Crystal	System	Method	Tensile stress at 0% strain [GPa]	Tensile stress at 3% strain [GPa]	Tensile stress at 6% strain [GPa]	Tensile stress at 9% strain [GPa]	Tensile stress at 9.75% strain [GPa]	Tensile stress at 10.5% strain [GPa]
interstitial O at the Σ9 (114)[1-10] symmetric tilt grain boundary in bcc Mo	one O atom per 0.21 nm² of boundary, pulled along its normal at 0 K with the lateral lattice held, 36-site bicrystal 4.5 Å across at its narrowest with boundaries 14 Å apart, strain counted from the clean bicrystal's length, tension positive	PBEsol	-7.0	5.1	15.1	22.7	24.1	21.2